r2SCAN ΔSCF run on am-Ga2O3, Ga atom (neighbours O at 1.82, 1.83 and 1.94 Å; H at 1.55 Å; nearest metal Ga at 2.84 Å; 1.55 Å from the defect) at an O vacancy holding two H (charge 0; as two H on metals; the missing O was bonded to 3 Ga; nearest metals Ga at 1.7 Å, Ga at 2.1 Å, Ga at 2.9 Å, Ga at 3.2 Å and Ga at 3.5 Å) (remark: not checked against measurements; a learned potential made the glass) finished: XPS chemical shift ΔE_b of the Ga 2p level relative to its mean in the defect-free film = -0.80 eV